r²SCAN + T-matrix and Boltzmann transport gives Li on C's site in 3C-SiC (F-43m) (charge +1, 2 unpaired electrons, Li relaxed off the site, like an interstitial beside a vacancy, no free-carrier scattering) (remark: this method missed its lab check on dopants that give free carriers; the defect's scattering is probably a little low; leaves out scattering by the defect's spin or reorientation; may not be converged in the phonon mesh; rough, as a distortion around the defect is nearly unstable) a κ$_{lat}$(300 K) at a defect concentration of 1×10¹⁷ cm⁻³ of 499 W/(m K), a lattice thermal conductivity κ$_{L}$ (300 K, 1e18 defects/cm³) of 456 W/(m K), a 300 K lattice thermal conductivity at a defect density of 1E19 cm-3 of 298 W/(m K) and a lattice thermal conductivity κ$_{L}$ (300 K, 1e20 defects/cm³) of 106 W/(m K).
HSE06 (partly with r²SCAN force constants) + T-matrix and Boltzmann transport predicts that Si$_\text{i}$ in beta-gallium oxide (C2/m) (defect charge +4, excluding free-carrier scattering, n$_{def}$ = 1×10²⁰ cm⁻³, cell with b < c < a) (remark: the same calculation in r2SCAN missed its lab check on dopants that give free carriers; the defect's scattering is probably a little low; rough, as a distortion around the defect is nearly unstable) has a κ$_{ph}$ (∥ a, 300 K) of 6.41 W/(m K), a κ$_{ph}$ (∥ b, T = 300 K) of 9.52 W/(m K) and a lattice thermal conductivity κ$_{L}$ along c* at 300 K of 9.01 W/(m K).
PBEsol (partly with r²SCAN force constants) + T-matrix and Boltzmann transport gives Ag$_\text{Zn}$ in indium gallium zinc oxide (ZnInGaO$_{4}$) (R3m) (ordered structure, charge state +1, phonon-carrier scattering neglected, directionally averaged) (remark: the same calculation in r2SCAN missed its lab check on dopants that give free carriers; the defect's scattering is probably a little low; the real, disordered material conducts heat much less well) a κ$_{lat}$(300 K) at a defect concentration of 1×10¹⁷ cm⁻³ of 22.7 W/(m K), a lattice thermal conductivity κ$_{L}$ (300 K, 1e18 defects/cm³) of 22.6 W/(m K), a 300 K lattice thermal conductivity at a defect density of 1E19 cm-3 of 21.6 W/(m K), a lattice thermal conductivity κ$_{L}$ (300 K, 1e20 defects/cm³) of 17.6 W/(m K) and a κ$_{lat}$(300 K) at a defect concentration of 1×10²¹ cm⁻³ of 10.4 W/(m K).
r²SCAN + T-matrix and Boltzmann transport predicts that Ru$_\text{Zn}$ in wurtzite zinc oxide (+2 charge state, 1 × 10²⁰ defects per cm³, excluding scattering by free carriers, isotropic average) (remark: this method missed its lab check on dopants that give free carriers) has a κ$_{lat}$ at 300 K with the defects modeled as pure mass disorder of 43.9 W/(m K).
r²SCAN + T-matrix and Boltzmann transport gives Ta$_\text{Al}$ in sapphire (alumina) (1×10^20 uncharged defects per cm³, each with 2 unpaired electrons) (remark: this method missed its lab check; leaves out scattering by the defect's spin or reorientation; may not be converged in the phonon mesh) a κ$_{lat}$ perpendicular to c at 300 K of 24.0 W/(m K) and a κ$_{L}$ ∥ c at 300 K of 24.7 W/(m K).
r²SCAN + T-matrix and Boltzmann transport predicts that Nb$_\text{In}$ in zinc-blende indium arsenide (charge state +1, 1 unpaired electron, free-carrier scattering neglected) (remark: this method missed its lab check on dopants that give free carriers; the defect's scattering is probably a little low; leaves out scattering by the defect's spin or reorientation; the host's gap nearly or wholly closes in this functional; sensitive to a small gap between the defect's levels) has a κ$_{lat}$(300 K) at a defect concentration of 1×10¹⁷ cm⁻³ of 24.2 W/(m K), a lattice thermal conductivity κ$_{L}$ (300 K, 1e18 defects/cm³) of 23.9 W/(m K), a 300 K lattice thermal conductivity at a defect density of 1E19 cm-3 of 22.1 W/(m K), a lattice thermal conductivity κ$_{L}$ (300 K, 1e20 defects/cm³) of 14.9 W/(m K) and a κ$_{lat}$(300 K) at a defect concentration of 1×10²¹ cm⁻³ of 7.06 W/(m K).